First-principles data

Task: estimate the Boltzmann equation in r2SCAN+U result for the rubidium copper mercury oxide Rb4Cu2HgO4 [No. 14].
Answer: mean relative phonon linewidth at room temperature (BTE, r2SCAN+U) 8.10 %

Q: What does Boltzmann equation in r2SCAN+U give for CuO (copper monoxide) [No. 84] (temperature: 300)?
A: The mean relative phonon linewidth at room temperature (BTE, r2SCAN+U) is 0.92 % and the off-diagonal share of the phonon thermal conductivity at room temperature in an r2SCAN+U BTE calculation is 1.61 %.